First-principles data

compound  case  theory  remark  reaction energy of the ligand's uptake [eV]
fluorinated (-111) surface of monoclinic HfO2 with 18.3 F atoms per nm²  reaction Hf(dmae)2* + F* + Hdmae(g) → Hf(dmae)3* + HF(g) (dmae = 2-dimethylaminoethoxide) at a top Hf atom (originally bonded to 6 F; already out on the surface, 6.3 Å from its lattice site), 1.31 nm² supercell with the surface rebuilt  HSE06-D3(BJ)//r2SCAN+rVV10  not checked against measurements; crowded by its periodic images; includes a rearrangement of the surface; the surface has many rebuilt forms, and lower ones may exist; the surface is metastable, as it has a lower form  0.15